Computed values

Crystal, Symmetry, Case, Functional, Remark, Result
La3Bi6SbAs2, C2/m, +0.5% biaxial strain in the (010) plane, MVS, -, electronic DOS in a window of about ±0.4 eV centered on the Fermi energy 0.549 states/eV per atom
Zr3C2P, P6_3/mmc, -, HSE12s, -, electronic DOS in a window of about ±0.4 eV centered on the Fermi energy 0.207 states/eV per atom
RuRh, P4/mmm, -, rSCAN, -, electronic DOS in a window of about ±0.4 eV centered on the Fermi energy 1.075 states/eV per atom
ordered NbS0.75Se1.25, P3m1, -, GFN1-xTB (tight binding), doubtful: it relaxed to a cell whose proportions differ from the given one's by over 8%, electronic DOS in a window of about ±0.4 eV centered on the Fermi energy 1.113 states/eV per atom
Zn3CoN, P4/mmm, -, r²SCAN, -, electronic DOS in a window of about ±0.4 eV centered on the Fermi energy 0.333 states/eV per atom; spin polarisation near the Fermi level -22.00 %; frequency of the highest optical mode at Γ in the computed cell 730.9 1/cm; maximum atom-resolved spin moment 0.884 μ_B
Sn3STe5, R3, -, LDA, -, electronic DOS in a window of about ±0.4 eV centered on the Fermi energy 0.604 states/eV per atom
Mg6Hf2ZrIn3, C2/m, at 8 GPa, GGA-PBEsol, -, electronic DOS in a window of about ±0.4 eV centered on the Fermi energy 0.416 states/eV per atom
HT-TiPtGe, Pnma, -, LDA, -, electronic DOS in a window of about ±0.4 eV centered on the Fermi energy 0.446 states/eV per atom
TiAu3, Fmmm, -, PBEsol+SOC, -, electronic DOS in a window of about ±0.4 eV centered on the Fermi energy 0.715 states/eV per atom
Cr3WSb8, P422, "-3.6% biaxial strain in (110), no Poisson relaxation", optB88-vdW, -, electronic DOS in a window of about ±0.4 eV centered on the Fermi energy 0.586 states/eV per atom; spin polarisation near the Fermi level 30.94 %; maximum atom-resolved spin moment 2.889 μ_B
CrSe2, Pa-3, -, r²SCAN, -, electronic DOS in a window of about ±0.4 eV centered on the Fermi energy 0.368 states/eV per atom; spin polarisation near the Fermi level 34.08 %; maximum atom-resolved spin moment 2.846 μ_B
Mo2IrCu, Fmmm, -, HISS, -, electronic DOS in a window of about ±0.4 eV centered on the Fermi energy 0.658 states/eV per atom; frequency of the highest optical mode at Γ in the computed cell 249.0 1/cm
Zr5S2Se6Te2, P3m1, -, rVV10, -, electronic DOS in a window of about ±0.4 eV centered on the Fermi energy 0.274 states/eV per atom; Voigt–Reuss–Hill shear modulus 20.70 GPa; aggregate Young's modulus Y (VRH) 51.66 GPa; c11 96.39 GPa; c12 22.36 GPa; c13 12.88 GPa
rock-salt indium nitride, -, -, GGA-PBEsol, -, electronic DOS in a window of about ±0.4 eV centered on the Fermi energy 0.183 states/eV per atom; Voigt–Reuss–Hill shear modulus 104.3 GPa; aggregate Young's modulus Y (VRH) 261.8 GPa; c11 286.8 GPa; c12 124.4 GPa; c44 123.2 GPa
LaEuPo2, P4/mmm, -, GGA-PBEsol, doubtful, electronic DOS in a window of about ±0.4 eV centered on the Fermi energy 0.950 states/eV per atom; ΔH_mix relative to EuPo (Fm-3m) and LaPo (Fm-3m) 3.729 meV per atom
BaCdPt2In, F222, -, LDA, -, electronic DOS in a window of about ±0.4 eV centered on the Fermi energy 0.477 states/eV per atom